{"compound": "Sc₂YN₃", "space_group": "P3̄m1", "method": "PBE", "ΔH_f [eV atom⁻¹]": -1.81}
{"compound": "B2 CoFe", "space_group": "Pm-3m", "method": "PBEsol", "theoretical density [g/cm3]": 8.581, "average nearest-neighbor distance [Å]": 2.434, "lattice parameter a [Å]": 2.811, "mean bond length between the Fe site and its 8 nearest neighbours [Å]": 2.434, "lab value": "density = 8.2 g/cm³ (wairauite), a = 2.856 Å (wairauite)"}
{"compound": "Zn₃BeS₄", "space_group": "P3m1", "system": "ε_biax = +2% in the (112̄0) plane, all other strains zero", "method": "SCAN", "calculated minimum direct band gap [eV]": 2.861}
{"compound": "WCu₂S₄", "system": "atomically thin sheet", "method": "PET-OMat-S (machine-learned potential)", "remark": "without LO-TO splitting", "maximum zone-center phonon frequency (no LO-TO splitting) [cm-1]": 441}
{"compound": "ordered Ta₀.₄Nb₀.₆C", "space_group": "Amm2", "method": "PBE", "ΔH_f [eV atom⁻¹]": -0.21}
{"compound": "GaBNP", "space_group": "R3m", "system": "keeping the AlBNP lattice", "method": "r²SCAN+D3(BJ)", "calculated bandgap [eV]": 1.16}
{"compound": "Ti₂LaSbO₆", "space_group": "Cm", "system": "8 GPa", "method": "PBEsol", "volume [Å^3/atom]": 11.6}
{"compound": "GaInNSb", "space_group": "R3m", "method": "PET-OMat-S (machine-learned potential)", "volume [Å^3/atom]": 22.4}
{"compound": "PbCd₂Se₃", "space_group": "I4̄m2", "method": "MS2", "ΔH_f [eV atom⁻¹]": -0.44}
{"compound": "WS₃", "space_group": "P6/mmm", "method": "PBE+D3(BJ)", "ΔH_f [eV atom⁻¹]": -0.12}
{"compound": "Al₂O₃", "space_group": "R3̄", "method": "r²SCAN+rVV10", "bulk elastic modulus [GPa]": 214, "lab value": "Al2O3 (trigonal, R-3c): bulk modulus = 253 GPa"}
{"compound": "ordered Ta₀.₅Nb₀.₅SeSI₂", "system": "atomically thin sheet, ΔL/L_0 = +3% along the in-plane direction orthogonal to a shortest lattice vector, other dimensions clamped", "method": "PBE", "remark": "doubtful", "hole effective mass (harmonic mean over directions) [m_e]": 1.523}
{"compound": "Cs3FeF5", "space_group": "P4/mbm", "method": "PBE+U", "lattice parameter a [Å]": 8.010, "cell parameter along the c axis [Å]": 6.852}
{"compound": "Pd₆PtFe", "space_group": "Cmcm", "method": "PET-OMat-S (machine-learned potential)", "lowest Γ-point phonon frequency excluding acoustic modes (imaginary reported as negative) [cm-1]": 60.91}
{"compound": "ordered GeZr₀.₅Ti₀.₅O₃", "space_group": "Fm3̄m", "method": "LAK", "conduction-band effective mass [m_e]": 0.31}
{"compound": "SnCr₂PbO₆", "space_group": "P4mm", "method": "rev-vdW-DF2", "net spin moment [μ_B/atom]": 0.40}
{"compound": "MgZnSSe", "space_group": "P3m1", "method": "PBE", "theoretical density [g/cm3]": 3.569, "average nearest-neighbor distance [Å]": 2.445, "lattice parameter a [Å]": 4.035, "cell parameter along the c axis [Å]": 19.87, "mean bond length between the Mg site and its 4 nearest neighbours [Å]": 2.508}
{"compound": "CdCs₂SeSO₆", "space_group": "R3̄m", "system": "R3̄m configuration, 0% heteroatomic pairs", "method": "PBEsol", "relative energy E_rel (reference: R3m ordering) [meV atom⁻¹]": 2.102}
{"compound": "Co₂ZnGe", "space_group": "Fm3̄m", "method": "LDA", "net spin moment [μ_B/atom]": 0.00}
{"compound": "Mo₂W₃Nb", "space_group": "Amm2", "system": "[010] axis strained by +2.25%, remaining dimensions unchanged", "method": "r2SCAN", "average nearest-neighbor distance [Å]": 2.737, "shortest Mo–neighbor distance in the first coordination shell [Å]": 2.716, "longest center-to-vertex distance in the Mo coordination polyhedron [Å]": 2.804}
{"compound": "ordered Cd₀.₂₅Zn₀.₇₅Se₀.₇₅Te₀.₂₅", "space_group": "Cm", "system": "[010] axis strained by -3.6%, remaining dimensions unchanged", "method": "HSE06@PBE", "calculated bandgap [eV]": 1.09}
{"compound": "LuLaRu6Si4", "space_group": "P6/mmm", "system": "at 3 GPa", "method": "PBE", "volume [Å^3/atom]": 16.3}
{"compound": "ordered Sn₀.₅Ge₀.₅N", "space_group": "Ima2", "system": "under biaxial strain of +0.5% in the (001) plane", "method": "PBE0@PBE", "remark": "doubtful: the step to a band edge, which was taken from another method's bands, may not hold here", "calculated bandgap [eV]": 2.02}
{"compound": "Ga₂InScO₆", "space_group": "R3", "system": "[11̄00] axis strained by -3.6%, remaining dimensions unchanged", "method": "PBEsol", "E_strained − E_unstrained [meV atom⁻¹]": 15.99, "uniaxial stress σ (positive in tension) [GPa]": -12.88}
{"compound": "Ga₅InS₆", "space_group": "Cm", "method": "r²SCAN+D3(BJ)", "ΔH_f [eV atom⁻¹]": -0.80}
{"compound": "CsInNb2O7", "space_group": "P4/mmm", "system": "on the lattice of CsLaNb2O7", "method": "PBE", "electronic DOS in a window of about ±0.4 eV centered on the Fermi energy [states/eV per atom]": 0.131}
{"compound": "ordered CuIn₀.₅Ga₀.₅O₂", "space_group": "P3̄m1", "system": "+2.4% uniaxial deformation along [11̄00]", "method": "PBEsol+U", "conduction-band effective mass [m_e]": 0.40}
{"compound": "ordered Hf₀.₇₅Ti₀.₂₅S₂", "space_group": "I4̄2m", "method": "PBEsol", "lattice parameter a [Å]": 6.095, "cell parameter along the c axis [Å]": 12.66, "theoretical density [g/cm3]": 5.931, "average nearest-neighbor distance [Å]": 2.424, "shortest Hf–neighbor distance in the first coordination shell [Å]": 2.488, "longest center-to-vertex distance in the Hf coordination polyhedron [Å]": 2.639}
{"compound": "Bi₂AlPbLi", "space_group": "Pmmm", "system": "under biaxial strain of +2.4% in the (001) plane", "method": "PBEsol", "E_strained − E_unstrained [meV atom⁻¹]": 2.236, "average in-plane normal stress (+ tensile, − compressive) [GPa]": 0.500}
{"compound": "NbTi₄N₅", "space_group": "R3̄m", "system": "+3% uniaxial deformation along [0001]", "method": "SevenNet-0 (machine-learned potential)", "E_strained − E_unstrained [meV atom⁻¹]": 5.649, "uniaxial stress σ (positive in tension) [GPa]": 6.463}
{"compound": "YLaO₃", "space_group": "C2/m", "system": "under biaxial strain of -2% in the (001) plane", "method": "PBEsol", "hole effective mass (harmonic mean over directions) [m_e]": 1.859, "E_strained − E_unstrained [meV atom⁻¹]": 10.54, "average in-plane normal stress (+ tensile, − compressive) [GPa]": -5.640}
{"compound": "WTi₂C₃", "space_group": "I4/mmm", "method": "MACE-MPA-0 (machine-learned potential)", "ΔH_f [eV atom⁻¹]": -0.64}